SnHfS3Se (110) (Imm2, no. 44), film thickness 5.2 Å by HSE06 → CBM depth below vacuum 4.47 eV
HfSeHBr (R3m, no. 160), nanosheet, thickness 1 layer by r²SCAN+SOC (remark: doubtful) → CBM depth below vacuum 3.94 eV
scheelite gadolinium vanadate (001), film thickness 8.5 Å by HSE06 → CBM depth below vacuum 3.93 eV
ordered Mg0.25Zn0.75S0.75Se0.25 (11-20) (P3m1, no. 156), film thickness 7.8 Å by LDA → CBM depth below vacuum 3.94 eV
Cs2RbFeF6 (Fm-3m), (110) surface, 6.5 Å film by HISS → CBM depth below vacuum 1.52 eV
calcium titanium tungsten oxide CaTi2WO8 (C2/m, no. 12), (110) slab, film thickness 14.1 Å by HSEsol+SOC → CBM depth below vacuum 5.20 eV
ordered BaSe0.5Te0.5 (110) (P4/mmm, no. 123), film thickness 16.9 Å by optB86b-vdW → CBM depth below vacuum 2.78 eV
MgSO4 (I-4), (100) surface, 5.2 Å film by HSEsol → CBM depth below vacuum 2.16 eV
MgTl2Cl4 (C2/m), (001) surface, 15.1 Å film by r2SCAN → CBM depth below vacuum 2.55 eV
osmium thallium oxide OsTlO3 (R-3, no. 148), (11-20) slab, film thickness 5.4 Å by PBEsol → CBM depth below vacuum 3.26 eV
SrGeF6 (strontium hexafluorogermanate) (R-3m, no. 166), (11-20) slab, film thickness 10.7 Å by optB88-vdW → CBM depth below vacuum 4.24 eV
magnesium niobium sulfide MgNb2S4 (Pnnm, no. 58), (001) slab, film thickness 8.4 Å by HSE06 → CBM depth below vacuum 4.04 eV
aluminum titanium tantalum oxide AlTiTaO6 (P42nm, no. 102), (100) slab, film thickness 6.9 Å by AM05 → CBM depth below vacuum 5.17 eV
Cu2SiTe3 (010) (Fdd2, no. 43), film thickness 12.5 Å by SCAN+rVV10 → CBM depth below vacuum 4.94 eV
francium sodium indium fluoride Fr2NaInF6 (Fm-3m, no. 225), (110) slab, film thickness 9.5 Å by HISS → CBM depth below vacuum 1.97 eV
Al3PAs2 (110) (Cmc21, no. 36), film thickness 11.9 Å by LDA → CBM depth below vacuum 4.05 eV
nickel zinc oxide Ni4ZnO5 (Immm, no. 71), (001) slab, film thickness 21.9 Å by HSEsol (remark: not the ground state; doubtful: this k-mesh is coarse for a metal) → CBM depth below vacuum 3.33 eV
CuBSe2 (010) (Pna21, no. 33), film thickness 7.3 Å by r2SCAN → CBM depth below vacuum 3.48 eV
WTe2 (tungsten ditelluride) (P-6m2, no. 187), nanosheet, thickness 1 layer by TASK → CBM depth below vacuum 3.32 eV
Ge2Si (P-3m1), (10-10) surface, 6.8 Å film, hydrogen-capped by HSE06 → CBM depth below vacuum 3.01 eV
magnesium manganese iodide Mg2MnI6 (P-31m, no. 162), nanosheet, 2-layer by r²SCAN+rVV10 → CBM depth below vacuum 3.46 eV
calcium lead tin oxide Ca2PbSnO6 (P21/c, no. 14), (010) slab, film thickness 8.7 Å by r²SCAN+rVV10 → CBM depth below vacuum 5.13 eV
Lu2TiO5 (Cmcm), (001) surface, 5.1 Å film by HSE06 → CBM depth below vacuum 1.31 eV
sodium lithium zinc selenide NaLiZnSe2 (C2/m, no. 12), (010) slab, film thickness 4.0 Å by AM05 → CBM depth below vacuum 2.21 eV
Zn2SiO4 (I-42m), (100) surface, 7.1 Å film by HSE06 → CBM depth below vacuum 4.56 eV
U2N2Te (101) (I4/mmm, no. 139), film thickness 3.7 Å by HSEsol (remark: doubtful) → CBM depth below vacuum 1.88 eV
KGaH2 (Cmcm), (001) surface, 4.5 Å film by r2SCAN → CBM depth below vacuum 1.61 eV
Cu2MgSiSSe3 (010) (Cm, no. 8), film thickness 4.0 Å by PBEsol+D3 → CBM depth below vacuum 3.19 eV
LiCl (lithium chloride), thin (110)-oriented layer, ~12 Å thick, outermost Li replaced by Cu by N12-SX → CBM depth below vacuum 3.01 eV
ordered Ga0.2Al0.8N (100) (I-4, no. 82), film thickness 13.9 Å by TASK → CBM depth below vacuum 3.80 eV
Ta3O7F (010) (Cmmm, no. 65), film thickness 10.7 Å by HISS → CBM depth below vacuum 2.56 eV
cesium mercury gallium selenide CsHg2GaSe4, thin (001)-oriented layer, about 9 Å thick, orientation given in the ordered crystal's axes, with zinc in place of the outermost mercury by PBEsol → CBM depth below vacuum 3.96 eV